{"formula": "Pb3 Sn1 Te4", "sg": "Pm-3m, No. 221", "case": "119Sn Mössbauer spectrum", "xc": "r2SCAN+rVV10", "isomer shift against CaSnO3 or SnO2 (Sn) [mm/s]": 3.57, "quadrupole splitting (Sn) [mm/s]": 0.00}
{"formula": "I5 In1 Sn2", "sg": "I4/mcm, No. 140", "case": "119Sn Mössbauer spectrum", "xc": "r2SCAN+rVV10", "isomer shift against CaSnO3 or SnO2 (Sn) [mm/s]": 3.81, "quadrupole splitting (Sn) [mm/s]": -0.83, "field gradient Vzz (Sn) [×10²¹ V/m²]": 9.41, "field gradient's asymmetry (Sn)": 0.59}
{"formula": "Ag2 Cu1 S4 Sn1", "sg": "I-4, No. 82", "case": "119Sn Mössbauer spectrum", "xc": "r²SCAN", "isomer shift against CaSnO3 or SnO2 (Sn) [mm/s]": 1.55, "quadrupole splitting (Sn) [mm/s]": 0.08, "field gradient Vzz (Sn) [×10²¹ V/m²]": -0.94, "field gradient's asymmetry (Sn)": 0.00}
{"formula": "O5 Sn1 Sr2 Zn1", "sg": "Cmc2_1, No. 36", "case": "119Sn Mössbauer spectrum", "xc": "r²SCAN", "isomer shift against CaSnO3 or SnO2 (Sn) [mm/s]": 0.36, "quadrupole splitting (Sn) [mm/s]": -0.95, "field gradient Vzz (Sn) [×10²¹ V/m²]": 10.3, "field gradient's asymmetry (Sn)": 0.84}
{"formula": "Ir1 Ni1 Sn2", "sg": "Pnnm, No. 58", "case": "119Sn Mössbauer spectrum", "xc": "r²SCAN", "isomer shift against CaSnO3 or SnO2 (Sn) [mm/s]": 1.74, "quadrupole splitting (Sn) [mm/s]": -1.22, "field gradient Vzz (Sn) [×10²¹ V/m²]": 14.3, "field gradient's asymmetry (Sn)": 0.45}
{"formula": "Sn1 Te1 Y2", "sg": "R-3m, No. 166", "case": "119Sn Mössbauer spectrum", "xc": "r2SCAN+rVV10", "isomer shift against CaSnO3 or SnO2 (Sn) [mm/s]": 1.88, "quadrupole splitting (Sn) [mm/s]": 0.01, "field gradient Vzz (Sn) [×10²¹ V/m²]": -0.104, "field gradient's asymmetry (Sn)": 0.00}
{"formula": "Rh2SnBi", "sg": "P21/c", "case": "119Sn Mössbauer spectrum", "xc": "r²SCAN", "isomer shift against CaSnO3 or SnO2 (Sn) [mm/s]": 1.73, "quadrupole splitting (Sn) [mm/s]": 0.76, "field gradient Vzz (Sn) [×10²¹ V/m²]": 8.00, "field gradient's asymmetry (Sn)": 0.99}
{"formula": "Au1 Cs1 S3 Sn1", "sg": "C2/m, No. 12", "case": "119Sn Mössbauer spectrum", "xc": "r2SCAN+rVV10", "isomer shift against CaSnO3 or SnO2 (Sn) [mm/s]": 1.41, "quadrupole splitting (Sn) [mm/s]": -1.12, "field gradient Vzz (Sn) [×10²¹ V/m²]": 12.4, "field gradient's asymmetry (Sn)": 0.76}